DFT results

K4Ca4AsP3 (P-1)
functional: PBEsol
ΔE relative to the I4mm configuration: -0.260 meV per atom

MgZr2ScRu2 (P4/mmm)
functional: vdW-DF
remark: doubtful: it includes the strain energy of another functional's geometry
ΔE relative to the I4mm configuration: 6.049 meV per atom

SrLaVO4 (Cmcm)
functional: OFR2
remark: doubtful: it includes the strain energy of another functional's geometry
ΔE relative to the I4mm configuration: 3.917 meV per atom

MgCo2AsP (Cm)
functional: r2SCAN+rVV10
remark: doubtful: it includes the strain energy of another functional's geometry
ΔE relative to the I4mm configuration: -3.038 meV per atom